RbHg2F (Cmcm) was studied in r²SCAN+rVV10, where its E(VB) − E(VB−1) equals 1.83 eV. Within r2SCAN meta-GGA, strontium manganese cobalt arsenide (SrMnCoAs2) (I-4m2) is found to have a relative change in magnetic moment per unit volumetric strain, (dM/M)/(dV/V) of 0.59 and a bulk modulus of 54.5 GPa. vanadium iron arsenide (VFeAs2) (Pmn2_1) was studied in r2SCAN meta-GGA, where its C11 equals 187 GPa, its C12 equals 79.6 GPa, its C13 equals 70.3 GPa, its C22 equals 224 GPa, its C23 equals 95.5 GPa and its C33 equals 224 GPa. K2AgCeCl8 (P-1) was studied in r²SCAN+rVV10 shifted to the HSE06 gap, where its calculated blueshift of the absorption onset from the bandgap equals 0.02 eV, its energy at which direct absorption first reaches 10 per micrometre equals 2.87 eV, its α at 589 nm (direct transitions only) equals 1.4 per μm and its ideal solar cell efficiency for a 0.5 μm thick absorber with direct absorption only equals 22.5 %. Within r2SCAN meta-GGA, platinum boride (PtB) (R-3m) is found to have an Im ε_inter at ħω = 0.5 eV of 57, an Im ε_inter at ħω = 0.75 eV of 31, an Im ε_inter at ħω = 1 eV of 21, an Im ε_inter at ħω = 1.25 eV of 18, an Im ε_inter at ħω = 1.5 eV of 17 and an Im ε_inter at ħω = 2 eV of 15. Within r²SCAN+rVV10, barium zinc phosphide (Ba2ZnP2) (Ibam) is found to have an electron m* (∥ c) of 0.27 m0, an effective electron mass in the b direction of 0.74 m0 and an electron effective mass along a of 0.91 m0. Within r2SCAN meta-GGA, Ti5Zn2In (I4/mmm) is found to have a Zn-site V_zz of -4.42 ×10²¹ V/m², a Zn quadrupolar asymmetry parameter η_Q of 0.00, a magnitude of the Zn quadrupole coupling constant of 13.0 MHz, a maximum zinc nuclear quadrupole resonance (NQR) frequency of 3.91 MHz, an In-site V_zz of 2.40 ×10²¹ V/m² and an In quadrupolar asymmetry parameter η_Q of 0.00. Within r²SCAN+U, perovskite InCrO3 is found to have a n(O 2p) per atom summed over filled states of 5.0 and a DOS-weighted average of E − E_VBM over occupied O 2p states of -3.30 eV. FeSn3(PO4)6 (R3) was studied in r²SCAN+U, where its 300 K effective density of valence-band states N_V equals 1.5e+21 cm⁻³, its VB1–VB2 splitting in the spin channel of the VBM equals 0.00 eV and its magnitude of the VBM offset between spin channels equals 0.05 eV. Within r2SCAN meta-GGA, intermetallic Ti2MnFe (Fm-3m) is found to have a bulk modulus K of 57 GPa. BaHfRuO6 (P312) was studied in r2SCAN meta-GGA, where its heat of formation equals -2.4 eV per atom. manganese cobalt ruthenium arsenide (Mn3Co2RuAs3) (Amm2) was studied in r2SCAN meta-GGA (remark: metallic, and in good metals electrons carry most of the heat), where its Pugh ratio (K/G) equals 2.33, its speed of sound (longitudinal) equals 5.05 km s⁻¹, its transverse elastic wave velocity v_t equals 2.64 km s⁻¹, its Debye velocity equals 2.95 km s⁻¹, its θ_D equals 367 K and its amorphous limit of the lattice thermal conductivity equals 1.0 W/mK. Within r2SCAN meta-GGA, intermetallic YPd2Ga2 (I4/mmm) is found to have a cell volume per atom of 19 Å³ per atom. calcium iridium oxide (CaIr2O6) (P-31m) was studied in r2SCAN meta-GGA, where its electron density-of-states effective mass equals 5.5 m0, its N_c at 300 K equals 3.2e+20 cm⁻³, its spacing of the two lowest conduction bands in the spin channel of the CBM equals 0.00 eV, its hole effective mass m_h* equals 5.0 m0, its density-of-states mass m_d* for holes equals 12 m0 and its 300 K effective density of valence-band states N_V equals 1.1e+21 cm⁻³. Within r2SCAN meta-GGA, intermetallic Ti4TaRu (C2/m) is found to have a Ta-site V_zz of 7.55 ×10²¹ V/m², a Ta quadrupolar asymmetry parameter η_Q of 0.58, a magnitude of the Ta quadrupole coupling constant of 579 MHz, a maximum tantalum nuclear quadrupole resonance (NQR) frequency of 120 MHz, a Ru-site V_zz of 5.58 ×10²¹ V/m² and a Ru quadrupolar asymmetry parameter η_Q of 0.27. sodium lithium yttrium arsenide (NaLi2YAs2) (P-3m1) was studied in r2SCAN meta-GGA, where its calculated minimum direct band gap equals 1.70 eV.